Computed values

DyAgSn (space group #186) by DFT-HSE06 -> spin polarisation in the vicinity of the Fermi level -85.65 %, maximum local spin moment 4.607 Bohr magnetons
CoZnSn, film, in (100) orientation,, ~10 Å thick, indexed on the ordered crystal's axes, outermost Co replaced by Mn by DFT-HSE06 -> spin polarisation in the vicinity of the Fermi level 12.24 %, maximum local spin moment 3.911 Bohr magnetons
titanium monosulfide (TiS) (space group #194), Cr_{Ti}, on 1 of 18 sublattice sites by r²SCAN+rVV10 -> spin polarisation in the vicinity of the Fermi level 1.36 %, total magnetic moment per cell 0.947 Bohr magnetons, maximum local spin moment 3.395 Bohr magnetons
KLi2NiO2 (space group #139) by DFT-r2SCAN -> spin polarisation in the vicinity of the Fermi level -99.99 %, maximum local spin moment 0.776 Bohr magnetons
VNi2Al (space group P4/mmm), (110) surface, 3.7 Å film by DFT-HSE06 -> spin polarisation in the vicinity of the Fermi level -5.11 %, maximum local spin moment 1.820 Bohr magnetons
WCrMn4 (space group #216), Cu_{Cr}, on 1 of 4 sublattice sites by HISS -> spin polarisation in the vicinity of the Fermi level 41.04 %, total magnetic moment per cell 57 Bohr magnetons, maximum local spin moment 3.451 Bohr magnetons
EuGa2Al2 (space group #139), (1 0 0) facet, 4.2-Å-thick slab by DFT-PBEsol -> spin polarisation in the vicinity of the Fermi level 57.11 %, maximum local spin moment 6.870 Bohr magnetons
La2PdCu3Al4 (space group #21), Fe_{Cu} (4-fold site), on 1 of 9 sublattice sites by HISS (remark: doubtful: the run may have ended in a false, metastable or unconverged electronic or spin state) -> spin polarisation in the vicinity of the Fermi level 0.30 %, total magnetic moment per cell 0.339 Bohr magnetons
Zr2Ti4CrN7 (space group I4/mmm), V substituting for Ti (site 2 of 2), 25% V by DFT-PBEsol (remark: not the ground state) -> spin polarisation in the vicinity of the Fermi level 4.48 %
ordered BaTa0.5Nb0.5O3 (space group #225), Fe_{Ta}, on 1 of 4 sublattice sites by DFT-PBEsol -> spin polarisation in the vicinity of the Fermi level -15.91 %, maximum local spin moment 3.334 Bohr magnetons
Suzuki-type Li6FeCl8, Br_{Cl} (6-fold site), 6.25% Br doping by SCAN+rVV10 -> spin polarisation in the vicinity of the Fermi level -100 %, total magnetic moment per cell 7.999 Bohr magnetons, maximum local spin moment 3.598 Bohr magnetons
CoAgCu4 (space group #99), (1 1 0) facet, 5.5-Å-thick slab by DFT-HSE06 (remark: doubtful) -> spin polarisation in the vicinity of the Fermi level 10.72 %
iron monoaluminide (FeAl) (space group #74), (0 0 1) facet, 16.3-Å-thick slab by r²SCAN+rVV10 -> spin polarisation in the vicinity of the Fermi level -38.36 %, maximum local spin moment 2.764 Bohr magnetons
Sn3AsTe2, (110) film, about 12 Å thick (on the ordered crystal's own axes), with Ti for the outermost Sn by DFT-r2SCAN -> spin polarisation in the vicinity of the Fermi level 51.58 %, maximum local spin moment 1.294 Bohr magnetons
Mn4Co3Ni (space group #139), (1 0 0) facet, 6.0-Å-thick slab by HSE12 (remark: doubtful) -> spin polarisation in the vicinity of the Fermi level -7.97 %
NbCo2Te3 (space group #11), nanosheet, 1 layer thick by r²SCAN+rVV10 (remark: doubtful: differences from other cells or methods may come from unequal k-meshes, smearings or other settings) -> spin polarisation in the vicinity of the Fermi level -43.11 %